compound, system, theory, Bader charge of the reacting W atom at the transition state [e], Bader charge of the reacting C atom at the transition state [e], Bader charge of the reacting S atom at the transition state [e]
(110) face of tungsten with a half monolayer of atomic oxygen adsorbed in threefold hollow positions (2×1 periodicity), "reaction C4H9S* → C4H9* + S* at a full inhibitor layer of butanethiol (bound by BuSH → C4H9S* + ½ H2; 5.3 per nm²), 1.70 nm² of surface per supercell", r2SCAN+rVV10, 0.71, -0.07, -0.72